formula; case; theory; remark; mean length of the stretching bonds [Å]; Cartesian force constant between the bond's two atoms (along the bond) [eV/Å²]
α-cristobalite SiO2(101) surface with 4.9 single silanol groups per nm²; band of the symmetric N-C stretch of CH3 bonded to N (2 modes per cell) at the reacting site after the step O-SiMe3* + ZrCp(NMe2)3 → O-Zr(C5H5)(NMe2)2* + SiMe3(NMe2) (earlier: SiMe3(NMe2) binds at O-H and loses NMe2 as HNMe2), 1.6 nm² surface cell; r2SCAN+rVV10; the product may have lower forms; 1.456; 19.3